compound & symmetry & case & theory & electron affinity [eV] \\
\hline
BeCdO$_2$ (beryllium cadmium oxide) & I$\bar{4}$2d & (110) slab, 6.5 Å thick & r²SCAN & 3.84 \\
MgHgSe$_2$ (magnesium mercury selenide) & Cm & (010) slab, 10.7 Å thick & DFT-LDA & 4.73 \\